Computed values

With r²SCAN+rVV10, we obtain for perovskite SrTiO3:Ca (1 Ca_Sr per 8 f.u.) (fully relaxed, space group P1) (remark: not checked against measurements) a maximum O displacement from the ideal position of 0.27 Å. Calculations on perovskite SrHfO3 with 1 Ca substituting for Hf and 1 O vacancy per 8 formula units (relaxed to zero stress, lowest-energy configuration sampled, SG P1) with r²SCAN+rVV10 (remark: not checked against measurements) yield a maximum O displacement from the ideal position of 0.59 Å. With r²SCAN+rVV10, we obtain for (Al + Ta)-doped rutile TiO2 (8-f.u. cell, Ti sites substituted with 1 Al and 1 Ta) (lowest-energy configuration found, relaxed to zero stress, space group Cm) (remark: not checked against measurements) a maximum O displacement from the ideal position of 0.06 Å. With r²SCAN+rVV10, we obtain for a (111)-oriented SrTiO3/CaTiO3 perovskite superlattice (m = 3 and n = 1 cation layers, stress σ = 0, P1) (remark: not checked against measurements) a maximum O displacement from the ideal position of 0.32 Å.